Calculated properties

Within PBE+D3(BJ), YOI (P4/nmm) (on the lattice of LaOI) is found to have a lowest ω_opt(Γ) (< 0 if imaginary) of 37.58 1/cm, an ε_∞ (isotropic average) of 4.692, a static refractive index n(0) averaged over directions of 2.166 and an optical birefringence (extraordinary minus ordinary) of -0.214.
Within MACE-MPA-0 (machine-learned potential), trigonal HfCrCN (P3m1) is found to have a lowest ω_opt(Γ) (< 0 if imaginary) of 121.6 1/cm.
Within DFT-LDA, tetragonal calcium aluminum tantalum oxide (Ca₂AlTaO₆) (P4/mmm) (on the lattice of Pb2AlTaO6) is found to have a lowest ω_opt(Γ) (< 0 if imaginary) of -85.74 1/cm and an ε_∞ (isotropic average) of 4.612.
rhombohedral HfSiC₂ (R3m) was studied in PET-OMAD-S (machine-learned potential), where its lowest ω_opt(Γ) (< 0 if imaginary) equals 129.0 1/cm.